r2SCAN + Landauer transport gives the Σ41 (540)[001] symmetric tilt grain boundary in bcc W (remark: this method missed its lab check) an AR of 0.884 fΩ m², a 1 − T̄ (T̄ = mean electron transmission probability) of 41.8 % and a G/A (Landauer) of 0.4734 ×10¹⁵ S/m².
PBEsol + Landauer transport predicts that the Σ29 (423)[11-2] symmetric tilt grain boundary in fcc Ir (remark: the same calculation in r2SCAN missed its lab check) has an AR of 0.528 fΩ m², a 1 − T̄ (T̄ = mean electron transmission probability) of 51.1 % and a G/A (Landauer) of 0.9678 ×10¹⁵ S/m².
PBEsol + Landauer transport gives the fcc Cu(001) junction with an Cl areal density of 7 × 10¹⁸ m⁻² between the two Cu leads (from bottom to top, no twist between close-packed directions) (remark: the same calculation in r2SCAN missed its lab check on sharp joins of pure metals; an idealized interface) an AR of 2.60 fΩ m², a 1 − T̄ (T̄ = mean electron transmission probability) of 74.3 % and a G/A (Landauer) of 0.2858 ×10¹⁵ S/m².
LAK + Landauer transport gives the Σ65 (970)[001] symmetric tilt grain boundary in bcc Mo (remark: the same calculation in r2SCAN missed its lab check) an AR of 0.602 fΩ m², a 1 − T̄ (T̄ = mean electron transmission probability) of 40.6 % and a G/A (Landauer) of 0.6738 ×10¹⁵ S/m².
LAK + Landauer transport predicts that the asymmetric 48.2° grain boundary (5 -7 1)/(-1 -1 1) (Σ15) in CsCl-type NiAl (remark: the same calculation in r2SCAN missed its lab check on pure metals' clean boundaries) has an AR of 0.909 fΩ m², a mean electron reflectance with the (5 -7 1) grain as the incident side of 47.6 %, a mean electron reflectance with the (-1 -1 1) grain as the incident side of 50.1 % and a G/A (Landauer) of 0.5381 ×10¹⁵ S/m².